r2SCAN gives the (111) surface of Ni3RhAl4 [P4/mmm] (no spin) a work function of 4.8 eV.
r2SCAN gives BiSrO₃ [P2₁/c] a calculated band gap of 0.7 eV.
r2SCAN predicts that Bi₂La₃Te [Immm] has a formation energy of -1.5 eV/atom.
r2SCAN predicts that BeCdS₂ [Pna2₁] (temperature: 300, carriers: holes, doping: 19) has a mobility of holes at 300 K by AMSET along the second-best axis of 14 cm²/(V s), a share of polar phonons in the pure crystal's scattering of holes at 300 K of 95 %, a rate at which polar phonons scatter holes in the pure crystal at 300 K of 86.6 per ps, a mobility with 10¹⁹ holes per cm³ at 300 K by AMSET of 17 cm²/(V s), a conductivity with 10¹⁹ holes per cm³ at 300 K by AMSET of 27 S/cm and a peak power factor with holes at 300 K by AMSET along the best axis of 22.0 μW/(cm K²).
r2SCAN+U predicts that TiCrSbO₆ [P4₂nm] has a formation energy of -2.4 eV/atom.
r2SCANh gives BeAg₂SiTe₄ [I-42m] a volume of 28 Å³/atom.
Meep, on r2SCAN with the gap of HSE06 predicts that MgSr₃Si₂O₈ [C2/c] has a wire-grid extinction ratio at 193 nm of -0.1 dB and a wire-grid transmittance at 193 nm of 96 %.
r2SCAN's bands fitted to HSE06's (with spin-orbit coupling) gives Zn₂Si₂BiAs₃ [C2] a band gap of the bands used, in HSE06 with spin-orbit coupling of 0.92 eV.
r2SCANh predicts that TiPb₃O₅ [P2₁] has a magnetic moment of 0.0 μB/atom.
AMSET without the carriers' screening of phonons (r2SCAN's bands fitted to HSE06's, with spin-orbit coupling) gives GaCd₂CuTe₄ [I-42m] a mobility of holes at 600 K by AMSET of 40 cm²/(V s), a peak power factor with holes at 600 K by AMSET of 16.9 μW/(cm K²), a Seebeck coefficient with 10¹⁹ holes per cm³ at 600 K by AMSET of 369 μV/K, a peak figure of merit with holes at 600 K for an assumed lattice of 0.65, a mobility of holes at 600 K by AMSET along the second-best axis of 38 cm²/(V s) and a rate at which polar phonons scatter holes in the pure crystal at 600 K of 72.8 per ps.
r2SCAN+rVV10 predicts that the (110) surface of Hg4SeS3 [Pmn21] has a surface energy of 0.3 J/m2.
r2SCAN+U predicts that CrLaPO₆ [Cc] has a calculated band gap of 1.0 eV.
r2SCAN gives Ga₄Ag₄Sr₃ [Immm] a formation energy of -0.3 eV/atom.
r2SCAN gives Cu₂Ca₃Ge₃ [Cmcm] a calculated band gap of 0.0 eV.
HSEsol predicts that HgTeO₄ [P2/c] has a calculated least direct gap of 3.22 eV, a calculated band gap with spin-orbit coupling of 2.61 eV, a density of 7.76 g/cm³ and an energy above competing phases of -16 meV/atom.
r2SCAN gives Ce3Sn5 [Cmcm] (remark: the magnetic order is undecided) a largest atomic moment of 1.05 μB, a magnetisation of 0.18 T, a size of the spin polarisation at Fermi level of 29 % and a lead of parallel spins over the best other order of 1 meV per magnetic atom.